DFT results

LDA predicts that the (110) facet of Heusler TaNi$_2$Al (6.3 Å thick film) has an E$_{vac}$ − E$_F$ of 4.7 eV.